First-principles data

Compound, Symmetry, System, lab value, Method, Remark, Result
Li3Y(BO3)2, P21/c, -, -, G0W0 from r²SCAN, -, "min. Eg^dir (G0W0, r2SCAN start) 8.17 eV; direct QP gap minus fundamental QP gap (G_0W_0 from r2SCAN) 0.31 eV"
Y2O2(CO3), Cmcm, element: O, -, "r²SCAN, with a core hole", -, mean EB(O 1s) with the core hole included 529.10 eV; largest O 1s core-level shift between any two sites 2.51 eV
TlSeH, #36, -, -, DFT (r2SCAN), -, "electron effective mass for density of states calculations 0.65 m_0; smallest principal value of the conduction-band effective mass tensor 0.35 m_0; electron effective mass in the heaviest direction 0.49 m_0; energy of the next band above the CBM at the same k-point, relative to the CBM 0.43 eV; valence-band DOS effective mass 1.52 m_0; minimum eigenvalue of the hole effective-mass tensor 0.64 m_0"
MgSb2O6, P42/mnm, -, "refractive index = 1.885 (bystromite, at 589 nm)", "r²SCAN, of the electrons alone", -, refractive index 1.956; birefringence Δn 0.080
TlInS2, R-3m, -, -, an optimally tuned hybrid (PBE-based), -, tuned fraction of short-range exact exchange 19.8 %; WF spread Ω for the orbital used to tune the hybrid 2.90 Å²
CaBeGe, #187, -, -, linear response in PBEsol, -, λ 0.40
Ca2AsI, R-3m, -, -, "r²SCAN, averaged at 300 K", -, average hole effective mass 1.69 m_0
La4O4TeS, P4/mmm, -, -, r²SCAN+rVV10, -, net spin moment 0.0 μB per atom
Mg2Cu, #62, "wavelength: 633, thickness: 10", -, "r²SCAN, from the optical spectrum", -, Drude plasma energy ħω_p 7.20 eV
PtCuInSn, #156, -, -, DFT-PBEsol, -, ρ(300 K) for 8 nm × 8 nm wire 17.6 μΩ·cm
LiICl4, P-1, -, -, "r²SCAN, of the electrons alone", -, birefringence Δn 0.533; refractive index 1.947
Bi2Te3 (bismuth(III) telluride), #164, -, "Bi2Te3 (phase not stated): band gap = 0.13 eV (single crystal, 298 K, indirect, from absorption edge shape, optical transmission)", r²SCAN+rVV10, -, calculated electronic band gap 0.9 eV
BaPt2, P6/mmm, -, -, DFT (r2SCAN), -, formation energy -0.8 eV per atom
Hg2O (mercurous oxide), #2, "temperature: 600, doping: 20", -, scattering in proportion to the density of states in r²SCAN with spin-orbit coupling, -, "thermoelectric power for 10²⁰ electrons/cm³ at 600 K assuming a relaxation time inversely proportional to the density of states -109 μV/K; p-type Seebeck coefficient S (10²⁰ cm⁻³, 600 K, DOS-proportional scattering) 292 μV/K"
Na2Sr2TeS4, #12, -, -, DFT (r2SCAN), -, calculated electronic band gap 1.9 eV
Rb2CdSiTe4, #121, -, -, r²SCAN+rVV10, -, net spin moment 0.0 μB per atom
ErBeSi, #194, -, -, DFT (r2SCAN), 4f moments left out, net spin moment 0.0 μB per atom
RbLi3TiSe4, #215, -, -, hybrid DFT (HSE06), -, calculated minimum direct energy gap 3.61 eV
SrPdCd2, Cmcm, -, -, DFT (r2SCAN), -, "width of the hyperbolic energy window 0.00 eV; chroma in the L*a*b* color space 12; perceptual lightness L* 84; a* (+ red, − green) 4; CIE 1976 colour parameter b* 12; lowest plasma energy ħω_p over all polarisations 3.60 eV"
TiNb11CuSn3, #25, -, -, DFT (r2SCAN), -, net spin moment 0.0 μB per atom
Li2Hg2Te3, #44, -, -, r²SCAN+rVV10, -, calculated electronic band gap 0.8 eV
cubic Laves phase YRh2, -, -, -, DFT-PBEsol, -, room-temperature resistivity 25 μΩ·cm
Hg2WTe2O8, #15, -, -, hybrid DFT (HSE06), -, calculated electronic band gap 4.6 eV
Rb3VO4, I-42m, -, -, hybrid DFT (HSE06), -, calculated minimum direct energy gap 5.19 eV
NdSb2 (neodymium diantimonide), #64, -, -, r²SCAN+rVV10, -, spin polarization of the current (negative for minority spin) 0.0 %; root-mean-square band velocity at EF 7.17 10⁵ m/s; smallest unscreened plasma frequency for any polarisation direction 1.02 eV; resistivity–MFP product 33.9 10⁻¹⁶ Ω m²; best-axis resistivity scaling figure of merit ρ0 × λ 18.0 10⁻¹⁶ Ω m²; ρλ along the worst axis 252.7 10⁻¹⁶ Ω m²
Cd2(SO4)S, #122, -, -, "r²SCAN, averaged at 300 K", -, average hole effective mass 5.29 m_0
orthorhombic BaCl2, Pnma, -, "density = 3.856 g/cm³ (297 K), cohesive energy = 305.5 kcal/mol (experimental atomization energy per formula unit)", DFT (r2SCAN), -, ρ_calc 3.89 g cm⁻³; energy above the lowest-energy combination of other phases -2876 meV/atom; cohesive energy (E_coh) 4.49 eV per atom
AcB6, #221, -, -, DFT-PBEsol, -, room-temperature resistivity 5 μΩ·cm
AlOCl (aluminum oxide chloride), #29, -, -, DFT (r2SCAN), -, clamped-ion dielectric permittivity ε(∞) 2.54
Sr2CaHg2, #139, "wavelength: 633, thickness: 10", -, DFT-PBEsol, -, "lowest plasma energy ħω_p over all polarisations 3.13 eV; second-highest principal plasma energy divided by the highest 1; reflectance at 633 nm 67 %; Q_LSP (−ε′/ε″) at 633 nm 1.12; perceptual lightness L* 81; a* (+ red, − green) 5"
GeSb2Se3S, #160, -, -, derived from perturbation theory for the dielectric response (r²SCAN), -, maximum refractive index n over all polarization directions 5.27; mean Born effective charge Z* of germanium 5.16 e
K2Al2Sb2O7, P-3m1, -, -, "r²SCAN, averaged at 300 K", -, average hole effective mass 3.18 m_0